First-principles data

## FePt2Ni [No. 123], -2.25% axial strain along [001] at fixed cross-section
r²SCAN+rVV10 results
electronic DOS in a window of about ±0.2 eV centered on the Fermi energy: 0.591 states/eV per atom
average Fermi velocity: 4.333 10⁵ m/s
spin polarization near the Fermi level: -55.79 %
largest single-site spin moment (m_max): 3.421 μ_B